First-principles data

| Formula | Symmetry | Functional | Atomic volume [Å3/atom] |
|---|---|---|---|
| LaCe2YN4 | P2/m | r²SCAN | 16 |